Calculated properties

Compound & Case & Functional & Remark & Stable charge across the gap of Si [e] \\
\hline
SiO$_2$ layer on Si(001) & Si dangling bond (backed by three Si, a model of the Pb1 centre) with added SH near the interface, z = 0.7 Å into Si, with z = 0 at interface 2 & HISS & one site in one model; shallow levels aren't counted; a lower structure may be missing & 0.00 \\